Calculated properties

RuAl [Pm-3m], randomly placed interstitial N atoms, 11.8 per 100 lattice sites by DFT-PBEsol -> N(E_F) 0.42 states/(eV atom)
gas-phase dissociation WO2Me → WO2 + CH3 by ωB97M-V//ωB97X-D3(BJ) (remark: not checked against measurements; spin-contaminated) -> dissociation energy at 0 K 3.42 eV
tetragonal P42/nmc HfO2 with Ce substituting 25% of the cations, zero stress, one Hf24Ce8O64 special quasirandom structure (SQS) by DFT-PBEsol (remark: not checked against measurements; the tetragonal cell is distorted, and is tetragonal only on average; the cell is held, and may deform if free) -> one third of the trace of the optical dielectric tensor 5.89
B2 ScCu [Pm-3m] by DFT-PBEsol (remark: not checked against measurements) -> square of the Drude plasma energy, (ħω_p)² 27.5 eV²
the (30-34) twin boundary in WC-type TaN by DFT (r2SCAN) (remark: a lower structure may exist) -> r_min(N–N) 2.44 Å, d_min(N-Ta) 2.07 Å, r_min(Ta–Ta) 2.83 Å
wurtzite BeO [P63mc], substitutional Ti impurity at the Be site by r²SCAN with HSE06 band edges (remark: such peaks were too low in GaN; this method missed its lab check on levels) -> emission maximum assuming radiative hole capture by a center of charge 0 4.41 eV
Sn(SH)⁻ formation through loss of neutral SH in DEA to gaseous Sn(SH)2 by r²SCAN-D4//ωB97X-D3(BJ) (remark: not checked against measurements) -> thermochemical threshold at 0 K 1.84 eV
a-ZrO2 on a-Al2O3, Al atom (bonded to 3 O at 1.84 to 1.86 Å and 1 Zr at 3.18 Å; 1.6 Å from the defect's centre; 0.2 Å into the amorphous ZrO2 from the interface) at an O vacancy (charge 0; 1.7 Å into the amorphous ZrO2 from the interface) in a stack by r²SCAN ΔSCF on HSE06 geometries (remark: atoms' shifts narrowly missed their lab check; one small model of the interface; the frozen core made Al's shifts 12% off in test molecules) -> Al 2p core-level shift (CLS) referenced to the same atom in the defect-free cell -1.24 eV
Si, Nb at a substitutional site, minimum-energy configuration at every charge state by DD-r²SCAN -> diagonal component of the isotropic elastic dipole tensor, P_11 = P_22 = P_33 (charge state -1, E_F at VBM, positive for lattice expansion) 6.1 eV
trigonal YOF, substitutional S impurity at the O site by G0W0 from r²SCAN + r²SCAN relaxation energies (remark: the host's gap may be too narrow; the carriers probably lie mostly on the host's atoms; not converged with the cell's size; not checked against measurements) -> (2+/0) transition level above the valence band 2.23 eV
gas-phase dissociation ScH(vinyl)2 → Sc(vinyl)2 + H by r²SCAN-D4//ωB97X-D3(BJ) (remark: not checked against measurements) -> dissociation energy at 0 K 3.08 eV
gas-phase dissociative ionization e⁻ + TaCl3(NEtMe) → TaCl3⁺ + NEtMe + 2 e⁻ by ωB97M-V//ωB97X-D3(BJ) (remark: not checked against measurements) -> thermochemical threshold at 0 K 11.42 eV
Hf0.5Zr0.5O2:Ca (Pca2₁, 3.12% cation-site substitution, 1.56% of O sites vacant for charge balance), (111) film biaxially strained by -3%, one Zr16Hf15CaO63 SQS, P reversal in 32 f.u., lowest path found, path unconstrained by HSE06 on r²SCAN+rVV10 geometries (remark: not checked against measurements) -> energy barrier for polarization reversal 25.8 meV per formula unit
lone ruthenium adatom on a pseudomorphic Au monolayer film on W(110) by r²SCAN+rVV10 (remark: not checked against measurements; the added element's arrangement is assumed) -> E_a for hopping along the fast-diffusion direction 0.450 eV, barrier for replacement of a surface-layer atom by the adatom (exchange process) 0.597 eV
a-InGaZnO (In:Ga:Zn = 1:3:6), Zn atom (bonded to 4 O; 2.75 Å from the defect) at an O vacancy holding two H (charge +2; as one H on metal and a hydroxyl; the missing O was bonded to 1 Ga and 3 Zn; nearest metals Ga at 1.8 Å, Zn at 2.1 Å, Zn at 2.3 Å, Zn at 2.8 Å and Zn at 3.3 Å) by DFT (r2SCAN) (remark: such values missed their lab check; a learned potential made the glass; the structure isn't a minimum in HSE06) -> ⁶⁷Zn NMR quadrupolar coupling parameter C_Q 19.1 MHz, EFG asymmetry parameter η 0.50
amorphous In-Ga-Zn oxide (In:Ga:Zn = 1:2:1), Ga atom (with a share of the trapped electrons; neighbours O at 1.89, 1.91 and 1.95 Å; nearest metal In at 2.64 Å; 1.43 Å from the defect) at an O vacancy (charge 0; the missing O was bonded to 1 In and 2 Ga; nearest metals Ga at 1.4 Å, In at 1.7 Å, Ga at 2.9 Å, Zn at 3.3 Å and Ga at 3.4 Å) by DFT (r2SCAN) (remark: a learned potential made the glass) -> defect-induced increase in the s-electron population of the atom's sphere 0.10
Sb-doped 4H-SiC (P6₃mc, 3.0×10²¹ cm⁻³, 6.25% of Si sites substituted), dopants: neutral and periodic, site: quasi-cubic, neighbors: 4 C, lattice: undoped r2SCAN, site symmetry: 3m, SOC: off by LAK on r²SCAN geometries (remark: not checked against measurements; another form is close in energy, and other methods may prefer it; the Fermi level is uncertain) -> E_F relative to the CB edge 0.527 eV
bare Cu(111), reaction SiMe3(OMe) → SiMe3* + OMe* (SiMe3(OMe) = methoxytrimethylsilane), 0.88 nm² cell by r²SCAN+rVV10 -> partial charge of the reacting Cu atom at the transition state from Bader analysis 0.18 e, partial charge of the reacting Si atom at the transition state from Bader analysis 2.54 e, partial charge of the reacting O atom at the transition state from Bader analysis -1.22 e
gas-phase dissociative electron attachment e⁻ + LaMe3 → LaMe2⁻ + CH3 by PBE0-D3(BJ)//ωB97X-D3(BJ) (remark: not checked against measurements) -> thermochemical threshold at 0 K 1.93 eV
one Au atom on free-standing graphene with a single C vacancy under 2% biaxial tensile strain by r²SCAN+rVV10 (remark: not checked against measurements; leaving the opening costs more) -> activation energy for penetration of the sheet from the site where it lands 1.97 eV
reaction Ti(N(CH3)2)2(NH3)* → Ti(N(CH3)2)(NH3)* + N(CH3)2* on N/Ti-terminated TiN(100) by harmonic transition-state theory on optB88-vdW//rev-vdW-DF2 (remark: the same calculation in rev-vdW-DF2 missed its lab check on barriers; a lower path, on which other bonds change too, may exist) -> log10 of the forward rate coefficient in s⁻¹ at 200 °C -4.6, log10 of the forward rate coefficient in s⁻¹ at 300 °C -1.5, log10 of the forward rate coefficient in s⁻¹ at 400 °C 0.7, log10(k_rev/s⁻¹) at 300 °C, per site at unit coverages 8.3
α-Al2O3, substitutional C impurity at the Al site, charge +2, spin 1/2, about C1 symmetry, nucleus: Al with 6 O at 1.83 to 1.97 Å, 1.86 Å from the atom with the most spin by r²SCAN on HSE06 geometries (remark: the isotropic part lacks core polarization) -> isotropic component of the aluminum-27 hyperfine interaction -23.5 MHz, ²⁷Al dipolar hyperfine coupling b (A_∥ = a_iso + 2b) 0.88 MHz
gas-phase dissociative electron attachment e⁻ + BCl3(NCMe) → BCl2(NCMe) + Cl⁻, NCMe: acetonitrile by PBE0-D3(BJ)//ωB97X-D3(BJ) (remark: not checked against measurements) -> thermochemical threshold at 0 K -0.04 eV
gas-phase dissociation Ir(CO)(CNMe) → Ir(CO) + CNMe, CNMe: methyl isocyanide by ωB97M-V//ωB97X-D3(BJ) (remark: not checked against measurements) -> dissociation energy at 0 K 2.27 eV
α-quartz SiO2 [P3221], substitutional Re impurity at the Si site, net spin moment: 2 μB for charge +1, 1 μB for charge 0 by hybrid DFT (HSE06) (remark: such barriers missed their lab check, and real ones can be far lower) -> Marcus-theory energy barrier to electron capture, initial charge +1 1.15 eV, classical activation energy for hole capture at charge 0, from the CC diagram 1.95 eV, Marcus barrier for hole capture in charge state 0 1.05 eV
a-HfO2, reaction Hf-O + CH3OH → Hf-OCH3 + H-O of one molecule with one Hf-O bond, single 1.92 Å bond picked for low TS energy, attacked Hf 7-fold coordinated by O, leaving O 2-fold coordinated by Hf, bond angle at that O 113° by r²SCAN+rVV10 (remark: a learned potential made the glass; other bonds change too; the molecule falls apart with no barrier; the attacked bond doesn't fully break) -> reaction-energy zero-point correction ΔZPE (free gas and pristine glass as reference) 0.14 eV
the aqueous cleavage of the Sn-O bond of Sn(CH3)(OH)2-OSn(OH)2CH3 (a cluster model of a tin-oxo resist) by HF2⁻ with NH4⁺, 3 further explicit waters, etchant at 1 mol/L, its parts already together, a path on which the metal first binds the new group by ωB97M-V/SMD//B3LYP-D4 (remark: this method missed its lab check; includes the metal's uptake of water; the metal may hold too few waters; forms with a further bridge, which can be much lower, were left out) -> electronic energy of the entrance-channel complex relative to the separated-reactant asymptote -64.8 kJ mol⁻¹, ΔE‡_el (separated reactants → TS1, Sn-F bond formation) -62.9 kJ mol⁻¹, first-intermediate electronic energy (after the metal binds a new group other than water, before bond cleavage) referenced to the reactants at infinite separation -119.2 kJ mol⁻¹, electronic energy of the second transition state (formation of the Sn–F bond) with respect to the isolated reactants -73.4 kJ mol⁻¹, ΔE_el of INT2 vs. separated reactants (scissile bond intact, new non-aqua ligand on the metal) -111.8 kJ mol⁻¹, ΔE(TS3) vs. separated reactants (2 H transfers) -82.4 kJ mol⁻¹
surface reaction Mo(NH)(OH)Cl2(ads) → Mo(NH)(OH)Cl(ads) + Cl(ads) on the Mo/N-terminated (001) plane of β-Mo2N by harmonic transition-state theory on RPBE//rev-vdW-DF2 (remark: the program warned about an electronic state) -> log10 of the forward rate coefficient in s⁻¹ at 200 °C 5.4, log10 of the forward rate coefficient in s⁻¹ at 300 °C 6.8, log10 of the forward rate coefficient in s⁻¹ at 400 °C 7.7, log10(k_rev/s⁻¹) at 300 °C, per site at unit coverages 7.7
Hf0.5Zr0.5O2:Sr (Pca2₁, 6.25% cation-site substitution, 3.12% of O sites vacant for charge balance), single-domain (111) epitaxial film at +2% in-plane biaxial strain, single Hf15Zr15Sr2O62 SQS, 1 ∥ long axis, 3 ∥ polarization defined relative to the fluorite phase by DFT (LDA) (remark: not checked against measurements) -> stiffness coefficient C44 71 GPa, stiffness coefficient C55 57 GPa, stiffness coefficient C66 74 GPa
amorphous InGaZnO4 of low density (4.75 g/cm³), O atom (bonded to 1 In, 1 Ga and 1 Zn; 2.80 Å from the defect) at interstitial H (charge -1; as H on metal; nearest metals Ga at 1.6 Å, In at 2.9 Å, Zn at 2.9 Å, In at 3.1 Å and Zn at 3.1 Å) by LAK on r²SCAN geometries (remark: such values missed their lab check; a learned potential made the glass; the structure isn't a minimum in HSE06; usually not the lowest form at this charge; includes a lasting rearrangement of the glass) -> ¹⁷O quadrupolar coupling constant C_Q 4.90 MHz
a-InGaZnO (In:Ga:Zn = 1:3:2), O atom (neighbours Ga at 1.81 Å (which has 4 O), Zn at 1.98 Å (4 O), Ga at 2.04 Å (5 O); 2.53 Å from the defect) at interstitial H (charge -1; as H on metal; nearest metals Zn at 1.7 Å, Zn at 1.7 Å, Zn at 2.4 Å, Zn at 3.1 Å and In at 3.1 Å) by HSE06 on r²SCAN geometries (remark: such values missed their lab check; a learned potential made the glass; usually not the lowest form at this charge) -> ¹⁷O quadrupolar coupling constant C_Q 6.34 MHz, EFG asymmetry parameter η 0.21
the gas-phase dissociation ZnMe(NMe2)⁻ → Zn(NMe2)⁻ + CH3 by ωB97M-V//ωB97X-D3(BJ) (remark: not checked against measurements; the ion is at best metastable) -> ΔE of dissociation at 0 K 1.53 eV